rev-vdW-DF2 on r2SCAN+rVV10 geometries predicts that one Hf atom on free-standing graphene with a six-atom hole (one ring) whose 6 rim atoms each carry one H (remark: not checked against measurements; a trap on the path costs more to leave) has an energy barrier for passing through the monolayer from the landing site of 0.78 eV.

RPBE on r2SCAN+rVV10 geometries predicts that single tin adatom on suspended monolayer GaSe without defects (remark: not checked against measurements; may not be converged; assumes that the spin changes freely) has an energy barrier for passing through the monolayer from the landing site of 1.82 eV.

rev-vdW-DF2 predicts that one Sn atom on free-standing monolayer 1H-TaS2 with two S vacancies, one in each face and as close as they can be (remark: not checked against measurements) has an energy barrier for passing through the monolayer from the landing site of 2.15 eV.

rev-vdW-DF2 on r2SCAN+rVV10 geometries predicts that lone Pb atom on a substrate-free h-BN monolayer having a single vacancy at an N site (remark: not checked against measurements) has a ΔE‡ for downward passage through the sheet, relative to the landing site on the upper face of 6.38 eV and an activation energy for passing through the sheet from below, starting from the landing site of 6.38 eV.

r2SCAN+rVV10 gives Al single atom + V_S(top) + V_S(bottom), nearest pair, in free-standing 1T-ZrS2 monolayer (remark: not checked against measurements; the empty opening is metastable) an energy barrier for passing through the monolayer from the landing site of 0.85 eV.

rev-vdW-DF2 on r2SCAN+rVV10 geometries gives one molybdenum atom on an unsupported, defect-free monolayer of 1T-SnS2 (remark: not checked against measurements; a trap on the path costs more to leave; assumes that the spin changes freely) an energy barrier for passing through the monolayer from the landing site of 0.98 eV.

RPBE on rev-vdW-DF2 geometries gives K single atom + V_S(top) in free-standing 1H-TaS2 monolayer (remark: not checked against measurements) a ΔE‡ for downward passage through the sheet, relative to the landing site on the upper face of 6.70 eV and an activation energy for passing through the sheet from below, starting from the landing site of 6.72 eV.

r2SCAN+rVV10 gives W single atom + V_S(top) + V_S(bottom), nearest pair, in free-standing 1T-HfS2 monolayer (remark: not checked against measurements) an energy barrier for passing through the monolayer from the landing site of 1.42 eV.

RPBE on r2SCAN+rVV10 geometries predicts that one Pt atom on free-standing pristine monolayer 1H-MoSe2 (remark: not checked against measurements; the top is a crossing of two electronic states; assumes that the spin changes freely) has an energy barrier for passing through the monolayer from the landing site of 2.69 eV.

rev-vdW-DF2 on r2SCAN+rVV10 geometries gives one Au atom on unsupported monolayer h-BN with a hole formed by removing one N and its three neighbours, its 6 rim atoms replaced with O (remark: not checked against measurements) an energy barrier for passing through the monolayer from the landing site of 1.15 eV.

r2SCAN+rVV10 gives single K adatom on suspended monolayer 1H (trigonal prismatic) MoS2 with one Mo site occupied by Nb (remark: not checked against measurements) an energy barrier for passing through the monolayer from the landing site of 11.97 eV.

r2SCAN+rVV10 gives one Ta atom on free-standing monolayer h-BN with a four-atom hole (one B and its three neighbours) (remark: not checked against measurements; leaving the opening costs more) an energy barrier for passing through the monolayer from the landing site of 0.02 eV.

RPBE on r2SCAN+rVV10 geometries gives one Ti atom on free-standing monolayer 1T-TiS2 with two S vacancies, one in each face and as close as they can be (remark: not checked against measurements; the empty opening is metastable; a trap on the path costs more to leave) an energy barrier for passing through the monolayer from the landing site of 0.65 eV.

RPBE on rev-vdW-DF2 geometries gives Ca single atom on pristine 1H-phase TaS2 monolayer, free-standing (remark: not checked against measurements) an energy barrier for passing through the monolayer from the landing site of 5.23 eV.

r2SCAN+rVV10 gives one Hf atom on free-standing monolayer h-BN with a 21.8° tilt boundary of pentagons and heptagons, with B-B bonds (remark: not checked against measurements; an electronic state is unsure; from below, a trap on the path costs more to leave) a ΔE‡ for downward passage through the sheet, relative to the landing site on the upper face of 2.63 eV and an activation energy for passing through the sheet from below, starting from the landing site of 2.36 eV.

RPBE on rev-vdW-DF2 geometries gives V single atom on pristine 1H-phase TaS2 monolayer, free-standing (remark: not checked against measurements) an energy barrier for passing through the monolayer from the landing site of 2.98 eV.

r2SCAN+rVV10 on rev-vdW-DF2 geometries gives Mo adatom on free-standing 1L 1H-TaS2 with one top-face S atom exchanged for O (remark: not checked against measurements; from below, a trap on the path costs more to leave; noisy, as this method makes the sheet falsely magnetic) a ΔE‡ for downward passage through the sheet, relative to the landing site on the upper face of 2.70 eV and an activation energy for passing through the sheet from below, starting from the landing site of 2.48 eV.

r2SCAN+rVV10 on rev-vdW-DF2 geometries predicts that one Mg atom on free-standing monolayer 1H-NbS2 with one S vacancy in the upper face (remark: not checked against measurements; noisy, as this method makes the sheet falsely magnetic) has a ΔE‡ for downward passage through the sheet, relative to the landing site on the upper face of 2.31 eV and an activation energy for passing through the sheet from below, starting from the landing site of 2.45 eV.

rev-vdW-DF2 on r2SCAN+rVV10 geometries gives isolated Rh atom on defective free-standing ML 1T-SnS2 (one V_S, upper S sublayer) (remark: not checked against measurements; a trap on the path costs more to leave; from below, a trap on the path costs more to leave) a ΔE‡ for downward passage through the sheet, relative to the landing site on the upper face of 1.43 eV and an activation energy for passing through the sheet from below, starting from the landing site of 1.50 eV.

HSE06+rVV10 on r2SCAN+rVV10 geometries predicts that one Mn atom on a free-standing trigonal-prismatic (1H) MoSe2 monolayer lacking one Se atom in the upper face and the Se atom directly beneath it (remark: not checked against measurements; the top is a crossing of two electronic states; assumes that the spin changes freely) has an energy barrier for passing through the monolayer from the landing site of 2.38 eV.

RPBE on r2SCAN+rVV10 geometries gives one Cu atom on free-standing graphene with a six-atom hole (one ring) whose 6 rim atoms each carry one H (remark: not checked against measurements; the top is a crossing of two electronic states) an energy barrier for passing through the monolayer from the landing site of 1.11 eV.

r2SCAN+rVV10 predicts that one K atom on free-standing monolayer 1H-WS2 with one S vacancy in the upper face (remark: not checked against measurements) has a ΔE‡ for downward passage through the sheet, relative to the landing site on the upper face of 11.18 eV and an activation energy for passing through the sheet from below, starting from the landing site of 10.80 eV.

RPBE on r2SCAN+rVV10 geometries gives one Mo atom on free-standing pristine monolayer 1T-HfS2 (remark: not checked against measurements) an energy barrier for passing through the monolayer from the landing site of 2.60 eV.

rev-vdW-DF2 on r2SCAN+rVV10 geometries gives one Mo atom on free-standing monolayer 1H-MoS2 with one S vacancy in the upper face, at 6% biaxial tension (remark: not checked against measurements; a trap on the path costs more to leave; assumes that the spin changes freely; leaving the opening costs more) a ΔE‡ for downward passage through the sheet, relative to the landing site on the upper face of 0.21 eV and an activation energy for passing through the sheet from below, starting from the landing site of 1.15 eV.